| Compound | Symmetry | System | Method | Remark | Formation enthalpy [eV] |
|---|---|---|---|---|---|
| Ti4NiAl7 | Immm | neutral V_Al (next to 6 Al, 2 Ni and 4 Ti), 36-atom cell, from the pure elements | r2SCAN | - | 2.75 |
| LaY4Se5 | R-3m | neutral V_Se (site 3 of 3), 30-atom cell, from the pure elements | HSE06 | doubtful: it includes the strain energy of another functional's geometry | 4.39 |
| V9W4 | R-3m | neutral W vacancy (16-fold site), 52-atom cell, V-rich | PBEsol | - | 5.65 |
| Pd4Au | Immm | neutral Pd-on-Au antisite, 35-atom cell, Pd-rich | MS0 | doubtful: it includes the strain energy of another functional's geometry | 0.14 |
| ordered InTe0.25Se0.375S0.375 | - | neutral V_Te (site 2 of 2) in a sheet, 32-atom cell, from the pure elements | r2SCAN | - | 1.76 |
| TaPd6Zn | P4/mmm | neutral C_i, 32-atom cell, from the pure elements | PBEsol | - | 1.61 |
| Sc3InS | Pm-3m | neutral Sc vacancy, 40-atom cell, from the pure elements | PBEsol | doubtful | 1.18 |
| ordered Ga0.25Al0.75As0.5Sb0.5 | R3m | neutral Sb_As (next to 4 Al), 32-atom cell, from the pure elements | PBEsol | - | 0.55 |
| Ag3In4Sn | P3m1 | neutral N interstitial, 32-atom cell, from the pure elements | PET-OMat-S (machine-learned potential) | - | 1.35 |
| NbPd5Al | P4/mmm | neutral V_Al, 28-atom cell, from the pure elements | SevenNet-0 (machine-learned potential) | - | 2.79 |
| BaFeSi3 | I4mm | neutral V_Si (5-fold site), 25-atom cell, from the pure elements | r2SCAN | - | -1.32 |
| Y3Zn2Al3 | Cmcm | neutral Al_Y (next to 5 Al, 6 Y and 4 Zn), 48-atom cell, from the pure elements | optB88-vdW | doubtful: it includes the strain energy of another functional's geometry | 1.09 |
| Pb2Sn2SSe3 | R-3m | neutral Sn vacancy, 32-atom cell, from the pure elements | rSCAN | doubtful: it includes the strain energy of another functional's geometry | 0.94 |
| PuPt2 | Fd-3m | neutral Pt-on-Pu antisite, 24-atom cell, Pt-rich | MACE-MPA-0 (machine-learned potential) | - | -0.89 |
| SrMg5Bi4 | P-3m1 | neutral Mg_Sr, 40-atom cell, from the pure elements | LDA | doubtful: it includes the strain energy of another functional's geometry | 2.35 |
| V5Se8 | C2/m | neutral Se_V (site 2 of 3), 26-atom cell, Se-rich | SevenNet-0 (machine-learned potential) | - | 0.79 |
| ordered Ge2.5Si4.5C | Pm | neutral V_C (next to 4 Si), 32-atom cell, from the pure elements | r2SCAN | doubtful | 1.21 |
| ordered TaW2.5Mo0.5 | Pbam | neutral V_Ta, 32-atom cell, from the pure elements | rev-vdW-DF2 | doubtful: it includes the strain energy of another functional's geometry | 4.97 |
| TaCoSi | Pnma | neutral Co-on-Si antisite, 24-atom cell, from the pure elements | MS0 | doubtful: it includes the strain energy of another functional's geometry | 1.98 |
| La2Rh3GaSi4 | P-4m2 | neutral V_Si (site 2 of 3), 30-atom cell, from the pure elements | PET-OMAD-S (machine-learned potential) | - | 1.62 |
| Ca2Ir5B4 | Fmmm | neutral Ir vacancy (site 3 of 3), 44-atom cell, from the pure elements | r2SCAN | - | 3.19 |
| In8PAs6Sb | Fmm2 | neutral In vacancy (next to 4 As), 32-atom cell, from the pure elements | PET-OMat-S+D3(BJ) (machine-learned potential) | - | 3.00 |
| Cd6S5Se | Cm | neutral V_S (site 2 of 5), 36-atom cell, from the pure elements | SevenNet-l3i5 (machine-learned potential) | - | 2.77 |
| NiCu5Al6 | Cmmm | neutral V_Al (next to 6 Al, 6 Cu and 2 Ni), 36-atom cell, from the pure elements | r2SCAN | - | 0.87 |